Computed values

Calculations on a (001)-oriented BaTeO3 surface [P21/m, #11] (film thickness 20.3 Å) with r²SCAN yield a mean distance to the nearest neighbour of 2.047 Å, a distance between the film's outermost nuclei of 18.52 Å and a shortest distance between two atoms of 1.867 Å. With PBEsol, we obtain for the (100) surface of RuO2 [P42/mnm] (8.9 Å film) a mean distance to the nearest neighbour of 1.912 Å, a distance between the film's outermost nuclei of 8.640 Å and a shortest distance between two atoms of 1.890 Å. With PBEsol, we obtain for a (11-20)-oriented Mg3P2 surface [P-3m1, #164] (film thickness 12.4 Å) a mean distance to the nearest neighbour of 2.554 Å, a distance between the film's outermost nuclei of 10.52 Å and a shortest distance between two atoms of 2.499 Å. Calculations on a (100)-oriented δ-Ni3Sb surface (film thickness 6.4 Å) with PBE yield a mean distance to the nearest neighbour of 2.572 Å, a distance between the film's outermost nuclei of 4.532 Å and a shortest distance between two atoms of 2.546 Å. With PBEsol, we obtain for a (001)-oriented γ-SnF2 surface [P41212, #92] (film thickness 12.4 Å) a mean distance to the nearest neighbour of 2.074 Å, a distance between the film's outermost nuclei of 12.01 Å and a shortest distance between two atoms of 2.070 Å. Calculations on a (110)-oriented CsCl-type RbCl surface (film thickness 16.5 Å) with PBEsol yield a mean distance to the nearest neighbour of 3.343 Å, a distance between the film's outermost nuclei of 13.72 Å and a shortest distance between two atoms of 3.318 Å. Calculations on a (100)-oriented bct Sn surface [I4/mmm, #139] (film thickness 7.9 Å) with PBEsol yield a mean distance to the nearest neighbour of 3.197 Å, a distance between the film's outermost nuclei of 5.897 Å and a shortest distance between two atoms of 3.197 Å. Calculations on the (11-20) surface of CdSnPAs [R3m] (6.4 Å film) with PBEsol yield a mean distance to the nearest neighbour of 2.548 Å, a distance between the film's outermost nuclei of 5.028 Å and a shortest distance between two atoms of 2.499 Å. Calculations on a (010)-oriented AlSc2N3 surface [C2/c, #15] (film thickness 4.6 Å) with PBEsol yield a mean distance to the nearest neighbour of 2.056 Å, a distance between the film's outermost nuclei of 3.203 Å and a shortest distance between two atoms of 1.986 Å. Calculations on a (11-20)-oriented rhombohedral NbLiO3 surface [R3c, #161] (film thickness 5.1 Å) with PBEsol yield a mean distance to the nearest neighbour of 1.853 Å, a distance between the film's outermost nuclei of 4.730 Å and a shortest distance between two atoms of 1.785 Å. Calculations on the (100) surface of InAlN2 [Pna21] (11.5 Å film) with PBE yield a mean distance to the nearest neighbour of 1.923 Å, a distance between the film's outermost nuclei of 9.741 Å and a shortest distance between two atoms of 1.773 Å. Calculations on the (100) surface of FeAs2 [Pnnm] (7.9 Å film) with r²SCAN yield a mean distance to the nearest neighbour of 2.292 Å, a distance between the film's outermost nuclei of 7.202 Å and a shortest distance between two atoms of 2.252 Å.